Formula; Symmetry; Case; Theory; Remark; Result; observed
YCN (010); C2/m; thickness t = 3.7 Å; DFT-HSE06; -; theoretical VBM–CBM gap 0.68 eV; -
Cd₂HgS₂Se; P3m1; -; DFT-HSE06; -; "theoretical largest spacing between adjacent energy levels near the Fermi level 1.012 eV; theoretical occupied-unoccupied gap 1.012 eV"; -
MnSn2; I4/mcm; -; DFT-PBE; -; "lattice parameter along the a axis 6.620 Å; lattice parameter c 5.401 Å"; a = 6.659 Å (CuAl2 (C16) type, X-ray diffraction)
ThCr2Si2-type BaPd₂As₂; -; Y_Ba center, 1/5 substitution; PET-MAD-S 1.6 (machine-learned potential); -; ΔE_sub 0.03 eV; -
MgPb₄SnS₆; P2/m; -; DFT-PBE; -; minimum interatomic distance 2.706 Å; -
Tl₂O (thallous oxide); R3̄m; sheet, 2 ML; r2SCAN+rVV10; -; theoretical VBM–CBM gap 1.05 eV; -
GeSiO4; P21; -; HSE06@PBE; -; "theoretical largest spacing between adjacent energy levels near the Fermi level 6.084 eV; theoretical occupied-unoccupied gap 6.084 eV"; -
Lu₂Pd₂In (100); P4/mbm; thickness t = 3.8 Å; DFT-PBEsol; -; surface formation energy 1.45 J/m²; -
ZrPtGe2; Pmn21; -; MACE-MPA-0 (machine-learned potential); -; cell volume per atom 18.5 Å3/atom; -
ordered Cd₀.₅Zn₀.₅Te (112̄0); R3m; thickness t = 8.9 Å; PBE0@PBE; -; electron affinity 2.98 eV; -
CdHgSTe; P3m1; (11-20) surface, 8.7 Å film; SevenNet-l3i5 (machine-learned potential); -; surface formation energy 0.06 J/m²; -
Al₇InP₄As₂Sb₂; Cm; -; DFT-PBEsol; -; cell volume per atom 23.7 Å3/atom; -
AgAlTe₂ (silver aluminium telluride); R3̄m; -; DFT-PBEsol; -; "lattice parameter along the a axis 4.041 Å; lattice parameter c 20.26 Å"; -
Mg₂GeSiO₆; R3; V_Ge⁰ center, 40-atom supercell, referenced to the pure elements; MACE-MPA-0 (machine-learned potential); -; formation energy 10.57 eV; -
MoSSe; Cm; -; PBE+D3(BJ); -; ΔEf -0.85 eV/atom; -
Li₄H₈O₄Br₃Cl; Pm; Ni_Li center (site 3 of 3), x_Ni = 25%; PBE+U; -; "net spin magnetisation per cell 1 μ_B; maximum spin magnetic moment on a single atom 0.950 μ_B"; -
β-silicon nitride (0001); P6₃/m; thickness t = 4.4 Å; PBE0@PBE; -; IP 7.13 eV; -
TiGeSi; C2/c; (001) surface, 8.6 Å film; DFT-r2SCAN; -; surface formation energy 1.78 J/m²; -
HfZrN₂I₂; R3m; sheet, 1-layer slab; DFT (LDA); doubtful; electron affinity 4.37 eV; -
TlGaSeTe; R3m; sheet, 3 layers; DFT (LDA); doubtful: the gap is so narrow that the bands may be crossed or inverted; theoretical direct band gap 0.406 eV; -
Sn2Si6Ge3C5; Imm2; -; DFT-PBE; -; cell volume per atom 15.6 Å3/atom; -
SrAlGe; P6̄m2; -; TPSS; -; density of states N(E) averaged over approximately EF ± 0.4 eV 0.405 states/eV per atom; -
4H-tin(IV) sulfide; -; sheet, 4 ML; PBE+D3; -; electron affinity 5.28 eV; SnS2 (P-3m1): electron affinity = 4.24 eV
BiTeI (bismuth telluride iodide); P3m1; sheet, 2 ML; DFT (LDA); -; energy of cleavage 0.22 J/m²; -